{"compound": "zirconium-alloyed rutile TiO2 containing 1 Zr in place of Ti per 8 formula units", "system": "epitaxial (110) film fully strained on a MoO2 substrate, monoclinic Cm, parent rutile axes a ≤ b, monodomain, 0 K, strain held fixed", "method": "r2SCAN+rVV10 with PBEsol's Born charges and ε∞", "remark": "this method missed its lab check; for one orientation of the dopants; the cell is polar, so this may be a frozen ferroelectric's response; undoped rutile TiO2 comes out much too soft", "smallest eigenvalue of the static dielectric tensor": 31.8, "middle eigenvalue of the static dielectric tensor": 72.2, "static dielectric constant κ along the highest-permittivity principal axis": 75.4}
{"compound": "perovskite compound CdTiO3", "system": "stress-free, space group Pna21, pseudocubic axes a ≤ b ≤ c, single domain at 0 K and fixed strain", "method": "PBEsol", "remark": "the same calculation in r2SCAN+rVV10 missed its lab check; the cell is polar, so this may be a frozen ferroelectric's response", "smallest eigenvalue of the static dielectric tensor": 77.9, "middle eigenvalue of the static dielectric tensor": 125, "static dielectric constant κ along the highest-permittivity principal axis": 131}
{"compound": "perovskite compound SrTiO3", "system": "film orientation: (111), biaxial strain: -3%, SG: C2/m, axes: pseudocubic a ≤ b ≤ c, T: 0 K, single domain, constant strain", "method": "r2SCAN+rVV10 with PBEsol's Born charges and ε∞", "remark": "this method missed its lab check; functionals disagree over twofold along one direction; omits the quantum motion that keeps real SrTiO3 non-polar", "smallest eigenvalue of the static dielectric tensor": 130, "middle eigenvalue of the static dielectric tensor": 146, "static dielectric constant κ along the highest-permittivity principal axis": 307}
{"compound": "Ca3Ti2O7 in the Ruddlesden-Popper structure", "system": "(001) film at +2% biaxial strain, space group Cmc21, the ideal Ruddlesden-Popper cell's axes a ≤ b, single domain at 0 K and fixed strain", "method": "LDA", "remark": "the same calculation in r2SCAN+rVV10 missed its lab check; the cell is polar, so this may be a frozen ferroelectric's response", "smallest eigenvalue of the static dielectric tensor": 22.0, "middle eigenvalue of the static dielectric tensor": 57.4, "static dielectric constant κ along the highest-permittivity principal axis": 72.0}
{"compound": "perovskite CaTiO3", "system": "(110) film at +2% biaxial strain, space group Pna21, pseudocubic axes a ≤ b, single domain at 0 K and fixed strain", "method": "LDA", "remark": "the same calculation in r2SCAN+rVV10 missed its lab check; the cell is polar, so this may be a frozen ferroelectric's response; r2SCAN+rVV10 overestimates undoped CaTiO3's permittivity", "smallest eigenvalue of the static dielectric tensor": 105, "middle eigenvalue of the static dielectric tensor": 151, "static dielectric constant κ along the highest-permittivity principal axis": 154}
{"compound": "perovskite compound SrTiO3", "system": "(111) film clamped to the lattice of SrNbO3, space group Cc, pseudocubic axes a ≤ b ≤ c, single domain at 0 K and fixed strain", "method": "LDA", "remark": "the same calculation in r2SCAN+rVV10 missed its lab check; the cell is polar, so this may be a frozen ferroelectric's response; omits the quantum motion that keeps real SrTiO3 non-polar", "smallest eigenvalue of the static dielectric tensor": 72.4, "middle eigenvalue of the static dielectric tensor": 92.7, "static dielectric constant κ along the highest-permittivity principal axis": 280}
{"compound": "cell of 16 MgO formula units in the NaCl structure with 1 Be substituting for Mg", "system": "(001) film at +1% biaxial strain, space group Cm, pseudocubic axes a ≤ b, single domain at 0 K and fixed strain", "method": "PBEsol", "remark": "the same calculation in r2SCAN+rVV10 missed its lab check; r2SCAN+rVV10 misses the rise in permittivity seen in real (Be,Mg)O films", "smallest eigenvalue of the static dielectric tensor": 9.65, "middle eigenvalue of the static dielectric tensor": 11.2, "static dielectric constant κ along the highest-permittivity principal axis": 11.6}
{"compound": "(001)-oriented SrTiO3/CaTiO3 perovskite superlattice", "system": "1 and 1 cation planes in turn, stress-free, space group Pmc21, pseudocubic axes a ≤ b, single domain at 0 K and fixed strain", "method": "LDA", "remark": "the same calculation in r2SCAN+rVV10 missed its lab check; the cell is polar, so this may be a frozen ferroelectric's response; omits the quantum motion that keeps real SrTiO3 non-polar", "smallest eigenvalue of the static dielectric tensor": 118, "middle eigenvalue of the static dielectric tensor": 152, "static dielectric constant κ along the highest-permittivity principal axis": 221}
{"compound": "(Al, F) co-doped rutile TiO2 with 1 Al replacing Ti and 1 F replacing O in 8 formula units", "system": "configuration: lowest energy found, film: (110) pseudomorphic on IrO2, space group: Cm, axes: ideal rutile with a ≤ b, single domain, 0 K, fixed strain", "method": "r2SCAN+rVV10 with PBEsol's Born charges and ε∞", "remark": "this method missed its lab check; the cell is polar, so this may be a frozen ferroelectric's response; undoped rutile TiO2 comes out much too soft", "smallest eigenvalue of the static dielectric tensor": 49.4, "middle eigenvalue of the static dielectric tensor": 61.0, "static dielectric constant κ along the highest-permittivity principal axis": 95.2}
{"compound": "perovskite SrTiO3 with 1 Ti replaced by Hf in a supercell of 4 formula units", "system": "(110) thin film at an equibiaxial strain of 0%, P1 phase, pseudocubic coordinates with a ≤ b, single-domain response at fixed strain and 0 K", "method": "r2SCAN+rVV10 with PBEsol's Born charges and ε∞", "remark": "this method missed its lab check; for one orientation of the dopants; the cell is polar, so this may be a frozen ferroelectric's response; omits the quantum motion that keeps real SrTiO3 non-polar", "smallest eigenvalue of the static dielectric tensor": 58.2, "middle eigenvalue of the static dielectric tensor": 92.6, "static dielectric constant κ along the highest-permittivity principal axis": 123}
{"compound": "perovskite compound LaAlO3", "system": "film orientation: (111), biaxial strain: +2%, SG: R-3c, axes: pseudocubic a ≤ b ≤ c, T: 0 K, single domain, constant strain", "method": "LDA", "remark": "not checked against measurements", "smallest eigenvalue of the static dielectric tensor": 26.5, "middle eigenvalue of the static dielectric tensor": 26.5, "static dielectric constant κ along the highest-permittivity principal axis": 27.8}
{"compound": "rutile TiO2 with 2 Si for Ti in 8 formula units", "system": "one quasi-random cell, stress-free, space group Cm, the ideal rutile cell's axes a ≤ b, single domain at 0 K and fixed strain", "method": "PBEsol", "remark": "the same calculation in r2SCAN+rVV10 missed its lab check; a very soft mode makes the permittivity uncertain along one axis; the cell is polar, so this may be a frozen ferroelectric's response; undoped rutile TiO2 comes out much too soft", "smallest eigenvalue of the static dielectric tensor": 52.5, "middle eigenvalue of the static dielectric tensor": 62.8, "static dielectric constant κ along the highest-permittivity principal axis": 560}
{"compound": "(110)-oriented SrTiO3/CaHfO3 perovskite superlattice", "system": "1 and 1 cation planes in turn, stress-free, space group Ccc2, pseudocubic axes a ≤ b, single domain at 0 K and fixed strain", "method": "PBEsol", "remark": "the same calculation in r2SCAN+rVV10 missed its lab check; the cell is polar, so this may be a frozen ferroelectric's response; omits the quantum motion that keeps real SrTiO3 non-polar", "smallest eigenvalue of the static dielectric tensor": 23.1, "middle eigenvalue of the static dielectric tensor": 41.1, "static dielectric constant κ along the highest-permittivity principal axis": 47.1}
{"compound": "oxygen-deficient Al-doped rutile TiO2 (2 Ti-site Al and 1 O vacancy in 8 f.u.)", "system": "lowest-energy configuration found, (110) film epitaxially strained to MoO2, space group P1, ideal rutile axes with a ≤ b, single domain at 0 K and constant strain", "method": "r2SCAN+rVV10 with PBEsol's Born charges and ε∞", "remark": "this method missed its lab check; the cell is polar, so this may be a frozen ferroelectric's response; undoped rutile TiO2 comes out much too soft", "smallest eigenvalue of the static dielectric tensor": 24.7, "middle eigenvalue of the static dielectric tensor": 51.2, "static dielectric constant κ along the highest-permittivity principal axis": 63.6}
{"compound": "rutile TiO2 with 2 La for Ti and 1 O vacancy in 8 formula units", "system": "lowest arrangement found, (110) film at 0% biaxial strain, space group P1, the ideal rutile cell's axes a ≤ b, single domain at 0 K and fixed strain", "method": "LDA", "remark": "the same calculation in r2SCAN+rVV10 missed its lab check; the rutile cell is partly reconstructed; for one orientation of the dopants; undoped rutile TiO2 comes out much too soft", "smallest eigenvalue of the static dielectric tensor": 13.3, "middle eigenvalue of the static dielectric tensor": 25.2, "static dielectric constant κ along the highest-permittivity principal axis": 30.1}
{"compound": "rutile TiO2", "system": "(110) film clamped to the lattice of MoO2, space group Imma, the ideal rutile cell's axes a ≤ b, single domain at 0 K and fixed strain", "method": "LDA", "remark": "the same calculation in r2SCAN+rVV10 missed its lab check; undoped rutile TiO2 comes out much too soft", "smallest eigenvalue of the static dielectric tensor": 36.9, "middle eigenvalue of the static dielectric tensor": 62.9, "static dielectric constant κ along the highest-permittivity principal axis": 95.3}
{"compound": "rutile TiO2", "system": "(110) film at +0.5% biaxial strain, space group Imma, the ideal rutile cell's axes a ≤ b, single domain at 0 K and fixed strain", "method": "r2SCAN+rVV10 with PBEsol's Born charges and ε∞", "remark": "this method missed its lab check; its symmetry isn't settled; undoped rutile TiO2 comes out much too soft", "smallest eigenvalue of the static dielectric tensor": 215, "middle eigenvalue of the static dielectric tensor": 252, "static dielectric constant κ along the highest-permittivity principal axis": 530}
{"compound": "perovskite CaTiO3 with 1 Sn for Ti in 8 formula units", "system": "stress-free, space group P1, pseudocubic axes a ≤ b ≤ c, single domain at 0 K and fixed strain", "method": "r2SCAN+rVV10 with PBEsol's Born charges and ε∞", "remark": "this method missed its lab check; functionals disagree on how polar it is; the cell is polar, so this may be a frozen ferroelectric's response; r2SCAN+rVV10 overestimates undoped CaTiO3's permittivity", "smallest eigenvalue of the static dielectric tensor": 160, "middle eigenvalue of the static dielectric tensor": 197, "static dielectric constant κ along the highest-permittivity principal axis": 227}
{"compound": "oxygen-deficient Ga-doped rutile TiO2 (2 Ti-site Ga and 1 O vacancy in 8 f.u.)", "system": "coherent (101) epitaxy on RuO2, most stable of the configurations tested, P1, ideal rutile setting, single-domain state at 0 K, strain held fixed", "method": "LDA", "remark": "the same calculation in r2SCAN+rVV10 missed its lab check; for one orientation of the dopants; undoped rutile TiO2 comes out much too soft", "smallest eigenvalue of the static dielectric tensor": 47.9, "middle eigenvalue of the static dielectric tensor": 71.3, "static dielectric constant κ along the highest-permittivity principal axis": 112}
{"compound": "oxygen-deficient Al-doped rutile TiO2 (2 Ti-site Al and 1 O vacancy in 8 f.u.)", "system": "most stable candidate in the search, -1% biaxially strained (110) layer with Cm symmetry, rutile prototype axes with b ≥ a, monodomain at 0 K with no strain relaxation", "method": "r2SCAN+rVV10 with PBEsol's Born charges and ε∞", "remark": "this method missed its lab check; undoped rutile TiO2 comes out much too soft", "smallest eigenvalue of the static dielectric tensor": 23.3, "middle eigenvalue of the static dielectric tensor": 26.7, "static dielectric constant κ along the highest-permittivity principal axis": 47.1}
{"compound": "rutile TiO2 with 2 Ge for Ti in 8 formula units", "system": "one quasi-random cell, stress-free, space group P1, the ideal rutile cell's axes a ≤ b, single domain at 0 K and fixed strain", "method": "PBEsol", "remark": "the same calculation in r2SCAN+rVV10 missed its lab check; functionals disagree on whether it's polar; the cell is polar, so this may be a frozen ferroelectric's response; undoped rutile TiO2 comes out much too soft", "smallest eigenvalue of the static dielectric tensor": 73.6, "middle eigenvalue of the static dielectric tensor": 172, "static dielectric constant κ along the highest-permittivity principal axis": 181}
{"compound": "rutile TiO2 with 1 Y for Ti and 1 P for Ti in 8 formula units", "system": "lowest arrangement found, stress-free, space group P1, the ideal rutile cell's axes a ≤ b, single domain at 0 K and fixed strain", "method": "r2SCAN+rVV10 with PBEsol's Born charges and ε∞", "remark": "this method missed its lab check; the cell is polar, so this may be a frozen ferroelectric's response; undoped rutile TiO2 comes out much too soft", "smallest eigenvalue of the static dielectric tensor": 38.1, "middle eigenvalue of the static dielectric tensor": 43.5, "static dielectric constant κ along the highest-permittivity principal axis": 52.8}
{"compound": "oxygen-deficient Y-doped rutile TiO2 (2 Ti-site Y and 1 O vacancy in 8 f.u.)", "system": "-2% biaxially strained (001) film, most stable arrangement identified, orthorhombic Imm2, axes as in ideal rutile, taking a ≤ b, single-domain state at constant strain and 0 K", "method": "PBEsol", "remark": "the same calculation in r2SCAN+rVV10 missed its lab check; undoped rutile TiO2 comes out much too soft", "smallest eigenvalue of the static dielectric tensor": 14.3, "middle eigenvalue of the static dielectric tensor": 54.3, "static dielectric constant κ along the highest-permittivity principal axis": 57.7}
{"compound": "(111)-oriented SrTiO3/BaTiO3 perovskite superlattice", "system": "stress-free R3m phase, 1/3 cation-plane repeat, pseudocubic a ≤ b ≤ c, monodomain, clamped (constant strain) at 0 K", "method": "PBEsol", "remark": "the same calculation in r2SCAN+rVV10 missed its lab check; functionals disagree over twofold along one direction; the cell is polar, so this may be a frozen ferroelectric's response; omits the quantum motion that keeps real SrTiO3 non-polar", "smallest eigenvalue of the static dielectric tensor": 45.9, "middle eigenvalue of the static dielectric tensor": 97.8, "static dielectric constant κ along the highest-permittivity principal axis": 98.7}